First-principles data

compound, space group, case, method, cleavage energy [J/m²]
LaI3, Cmcm, "sheet, 3 layers", r2SCAN+D4, 0.2
titanium(IV) selenide, "P6_3/mmc, no. 194", "nanosheet, 2 layers", r2SCAN+D3(BJ), 0.4
AsO2, Pnma, "sheet, 2 layers", r2SCAN+D3(BJ), 1.0
AgCrO3F, "C2/m, no. 12", "nanosheet, 2 layers", PET-OMat-S+D3(BJ) (machine-learned potential), 0.6
WReO6, "Amm2, no. 38", "nanosheet, 1 layer", rev-vdW-DF2, 0.4
SbTeCl, "P3m1, no. 156", "nanosheet, 1 layer", rVV10, 0.4
vanadium trichloride, "P-31m, no. 162", "nanosheet, 1 layer", r2SCAN+D3(BJ), 0.2
TiSbSe4, C2/m, "sheet, 1 layer", rVV10, 0.4
1T-titanium(IV) telluride, "P-3m1, no. 164", "nanosheet, 2 layers", r2SCAN+D3(BJ), 0.4
MgBrAt, "C2/m, no. 12", "nanosheet, 2 layers", r2SCAN+D3(BJ), 0.2
Zr2SSe3, Pmn21, "sheet, 4 layers", r2SCAN+rVV10, 0.3
ZrSnS4, Pmn21, "sheet, 1 layer", r2SCAN+rVV10, 0.3
Bi2SSe2, "R3m, no. 160", "nanosheet, 3 layers", r2SCAN+rVV10, 0.3
copper monoiodide, "P-3m1, no. 164", "nanosheet, 1 layer", PET-OMat-S+D3(BJ) (machine-learned potential), 0.4
Hf2ZrS3Se3, "P31m, no. 157", "nanosheet, 2 layers", rVV10, 0.4
tritin tetraoxide, "P2_1/c, no. 14", "nanosheet, 2 layers", HSE06+D3, 0.3